| formula | symmetry | method | remark | conduction-band effective mass [mₑ] |
|---|---|---|---|---|
| Al3InSi2O10 | Pnn2 | r²SCAN+rVV10 | - | 0.42 |
| BaCaSn3O8 | Cm | r2SCAN meta-GGA | - | 0.37 |
| GaScAg2Se2Te2 | C2 | r2SCAN meta-GGA | - | 0.79 |
| RbCs2TeF | P4/mmm | DFT (PBEsol) | - | 0.28 |
| Al4GaN5 | Imm2 | r²SCAN+D3(BJ)-ATM | doubtful | 0.38 |
| Cd2BeS2Te | I-4m2 | DFT (PBEsol) | - | 0.13 |
| PtNa2S2 | Immm | DFT-LDA | doubtful | 0.38 |
| HfSnSi2O8 | C2/m | DFT (PBEsol) | - | 0.40 |
| Sn2AsPS6 | R3 | mBEEF | doubtful | 0.51 |
| TlAgSe2O8 | C2/m | r2SCAN meta-GGA | - | 0.43 |
| KHI2 | I4/mcm | HSE06 hybrid DFT | - | 0.31 |
| Cd2Ag4Si2Se7S | Pm | r2SCAN meta-GGA | - | 0.14 |